The point defect Na_Sr in Ba3Sr2In4 in P-3m1, trigonal (1-in-8 replacement) was studied in HSE06 hybrid DFT (remark: doubtful: it includes the strain energy of another functional's geometry), where its substitution energy equals 0.7 eV. Sn substituting for Sb in zinc-blende GaSb in F-43m (1 in 16) was studied in DFT (PBEsol) (remark: doubtful), where its substitution energy equals 0.4 eV. Bi substituting for Sr (5-fold site) in Sr3Sn2O7 in Cmcm (1 in 6) was studied in PBEsol+D3(BJ) (remark: doubtful: it includes the strain energy of another functional's geometry), where its substitution energy equals 5.9 eV. The point defect W_Ta in TaNb2AlB8 in P6/mmm, hexagonal (1-in-4 replacement) was studied in BEEF-vdW, where its substitution energy equals 1.6 eV. Within DFT (PBEsol), the point defect Mo_Nb (site 1 of 4) in ordered NbAs0.5P0.5 in P1, triclinic (1-in-12 replacement) is found to have a substitution energy of 0.9 eV. Within HSE06 hybrid DFT, the point defect H_N in Ti2ZnN in P63/mmc, hexagonal (1-in-8 replacement) is found to have a substitution energy of 4.2 eV. Within r2SCAN+SOC, Au substituting for Cu in Ni3CuAl6 in P3m1 (1 in 4) is found to have a substitution energy of -0.2 eV. Within r2SCAN meta-GGA, the point defect W_Nb in NbV2 in Fd-3m, cubic (1-in-8 replacement) is found to have a substitution energy of -0.2 eV. The point defect S_P in AgIn3P2Te2 in P-4m2, tetragonal (1-in-8 replacement) was studied in DFT (PBEsol), where its substitution energy equals -0.1 eV. Within DFT (PBEsol), the point defect Cl_S in cesium hydrosulfide in I4/m, tetragonal (1-in-8 replacement) is found to have a substitution energy of 0.8 eV. The point defect In_Si (site 1 of 6) in SnSi6C4Ge3 in P1, triclinic (1-in-18 replacement) was studied in MS1 (remark: doubtful: it includes the strain energy of another functional's geometry), where its substitution energy equals -1.0 eV. Within DFT (PBEsol), Pt substituting for Pd in Mg2PdO4 in Cmmm (1 in 4) is found to have a substitution energy of -0.2 eV. Within DFT-LDA, Te substituting for I in Zr2IBr5 in Amm2 (1 in 4) (remark: doubtful: it includes the strain energy of another functional's geometry) is found to have a substitution energy of 0.6 eV. The point defect Sb_Ti in ZrTi2N4 in Cmcm, orthorhombic (1-in-12 replacement) was studied in HSE06 hybrid DFT, where its substitution energy equals 5.5 eV. The point defect Te_Se (site 1 of 4) in Pb7S3Se4 in Cm, monoclinic (1-in-12 replacement) was studied in r2SCAN+rVV10 (remark: doubtful: it includes the strain energy of another functional's geometry), where its substitution energy equals 0.5 eV. The point defect F_O (2-fold site) in ZnP2O4H4 in Pmma, orthorhombic (1-in-16 replacement) was studied in SevenNet-0+D3(BJ) (machine-learned potential), where its substitution energy equals -0.4 eV. A Rb atom occupying a K lattice site (site 1 of 2) in K₂TlAsCl₆ in R3 (1 in 6) was studied in DFT (PBEsol), where its substitution energy equals -0.1 eV. The point defect Ca_Ba in Ba2SrTi3O9 in Cm, monoclinic (1-in-4 replacement) was studied in PET-MAD-S 1.6 (machine-learned potential), where its substitution energy equals 0.3 eV. The point defect C_S (site 1 of 3) in zirconium trisulfide in P21/m, monoclinic (1-in-24 replacement) was studied in r2SCAN+rVV10, where its substitution energy equals 4.2 eV. Within PET-OMat-S (machine-learned potential), W substituting for Mo (8-fold site) in TaMo4 in I4/mmm (1 in 20) is found to have a substitution energy of 0.0 eV. Within MACE-MPA-0 (machine-learned potential), the point defect Se_B in wurtzite boron nitride (1-in-24 replacement) is found to have a substitution energy of 10.2 eV. Within r2SCAN+D3(BJ), the point defect P_Se (6-fold site) in Sb2Se2Te in R3m, rhombohedral (1-in-14 replacement) is found to have a substitution energy of 1.3 eV. Within DFT (PBEsol), the point defect N_O in Na2LaO6I in R-3, rhombohedral (1-in-18 replacement) is found to have a substitution energy of 5.0 eV. The point defect Sc_Nb in Nb3Au in Pm-3n, cubic (1-in-24 replacement) was studied in r2SCAN+D3(BJ)-ATM, where its substitution energy equals -0.5 eV. Within SevenNet-0 (machine-learned potential), P substituting for O in CaScAsO in Pmma (1 in 8) is found to have a substitution energy of 5.5 eV. Within HSE06 hybrid DFT, the point defect Sb_Sn in Ru4Zn2SnGe in P4/mmm, tetragonal (1-in-4 replacement) is found to have a substitution energy of -0.6 eV. Within r2SCAN meta-GGA, the point defect Bi_W in tungsten digermanide in I4/mmm, tetragonal (1-in-9 replacement) is found to have a substitution energy of 4.7 eV. Within SevenNet-0 (machine-learned potential), Cu substituting for Au in Ni2AuIn in P4/mmm (1 in 8) (remark: doubtful: it relaxed to a cell whose proportions differ from the given one's by over 8%) is found to have a substitution energy of 0.1 eV. Ge substituting for Mn (next to 4 Co and 4 Mn) in Mn2CoAl in F-43m (1 in 16) was studied in r2SCAN+rVV10, where its substitution energy equals -0.2 eV. The point defect As_N (next to 1 Ta and 5 Zr) in Zr5TaN6 in Pm, monoclinic (1-in-12 replacement) was studied in WC (remark: doubtful: it includes the strain energy of another functional's geometry), where its substitution energy equals 5.5 eV. The point defect Re_Mo in MoNi3 in P63/mmc, hexagonal (1-in-6 replacement) was studied in optPBE-vdW (remark: doubtful: it includes the strain energy of another functional's geometry), where its substitution energy equals 0.5 eV. Within DFT (PBEsol), the point defect S_Te (next to 3 La, 1 Sc and 2 Y) in La3Y2ScTe6 in P-1, triclinic (1-in-18 replacement) is found to have a substitution energy of -1.3 eV.